Compound  Space group  Method  Zr 4d partial density of states at the Fermi level per eV per Zr atom  Sn 5s partial density of states at the Fermi level per eV per Sn atom  Sn 5p partial density of states at the Fermi level per eV per Sn atom
Zr3Sn intermetallic  Pm-3m, cubic  r²SCAN  1.07  0.017  0.35